Calculated properties

When a Ga atom (bonded to 5 O; 2.52 Å from the defect) at interstitial H (charge +1; as a hydroxyl; nearest metals Ga at 2.3 Å, Ga at 2.5 Å, In at 2.5 Å, Ga at 2.6 Å and Ga at 3.0 Å) in amorphous In-Ga oxide (In:Ga = 1:5) is calculated with HSE06 on r2SCAN geometries (remark: such values missed their lab check; a learned potential made the glass; the sign means little, as η is near 1), the gallium-71 quadrupolar coupling C_Q is 15.7 MHz.